DFT results

* a-Hf2La2O7 deposited on 4H-SiC: dielectric-dependent PBE0 (remark: a learned potential made the glass) calculated insulator band gap 5.76 eV
* LaOBr(001) (matlockite type) with an Au(001) overlayer: r²SCAN+rVV10 with HSE06 band edges Φ_Bn 2.04 eV
* orthorhombic Sr2Ge(100)/rhombohedral ScBO3(10-11) interface: r²SCAN+rVV10 ideal work of separation 1.12 J/m², minimum atom–atom distance between film and substrate 2.45 Å, interface dipole barrier -0.481 eV
* tetragonal AlGaAs2(112) [zincblende (110)]/cubic BaSe(100) interface: r²SCAN+rVV10 ideal work of separation 0.416 J/m², minimum atom–atom distance between film and substrate 2.51 Å, interface dipole barrier 1.59 eV
* a-ZrO2 with an AuMg metal gate: DFT-r2SCAN (remark: a learned potential made the glass) work function of the metal surface exposed by separating the interface 3.54 eV, rigid work of separation 1.91 J/m²
* Fm-3m Pb(110) on P42/mnm SnO2(110), fit 3: r²SCAN+rVV10 with HSE06 band edges (remark: this method failed a lab check: a barrier's change between two metals on one substrate) Φ_Bn -0.320 eV, Φ_Bp 3.17 eV
* cubic Na(111)/trigonal V6C5(0001) interface: r²SCAN+rVV10 ideal work of separation 1.53 J/m², minimum atom–atom distance between film and substrate 2.49 Å, contact potential difference -2.84 eV
* I-42d CuInS2(101) on Fd-3m Si(100), fit 4: r²SCAN+rVV10 with HSE06 band edges hole barrier from the film into the substrate -0.140 eV, electron barrier from the substrate into the film -0.0671 eV [measured: the interface of Si with CuInS2: valence band offset 0.08 eV (in size, core-level XPS)]
* Al0.4375Ga0.5625As/Ge0.875Sn0.125 on Ge(110): HSE06 with spin–orbit coupling (remark: this method failed a lab check: barrier for electrons) electron barrier from the first layer into the second layer -0.513 eV
* hexagonal InN(10-10)/orthorhombic InS(101) stack: r²SCAN+rVV10 with HSE06 band edges hole barrier from the film into the substrate -1.14 eV, electron barrier from the substrate into the film -2.34 eV
* Ni(001) on TiO2(110) (brookite structure): r²SCAN+rVV10 interface distance d_int 1.49 Å
* F-43m BN(111)B on Pnma PbCl2(001): r²SCAN+rVV10 with HSE06 band edges hole barrier from the film into the substrate 1.47 eV, electron barrier from the substrate into the film 3.00 eV
* Fm-3m Ni(110) on P42/mnm CrO2(110), fit 2: r²SCAN+rVV10 ideal work of separation 2.75 J/m², minimum atom–atom distance between film and substrate 1.85 Å, contact potential difference -1.73 eV
* Sn-terminated SrSnO3(010) (orthorhombic perovskite type) with an Ir(111) overlayer: r²SCAN+rVV10 (remark: this method failed a lab check: a work of adhesion's change between two substrates) ideal work of separation 2.13 J/m², W_adh (upper limit 2 × metal surface energy) 2.13 J/m², equilibrium contact angle 106 deg
* orthorhombic La2TiO5(001)/InSe(0001) (P6_3/mmc) stack: r²SCAN+rVV10 with HSE06 band edges hole barrier from the film into the substrate 0.596 eV, electron barrier from the substrate into the film 4.57 eV
* cubic MgS(100)/orthorhombic Ca2Sn(001) interface: r²SCAN+rVV10 ideal work of separation 0.612 J/m², minimum atom–atom distance between film and substrate 2.90 Å, interface dipole barrier -0.0233 eV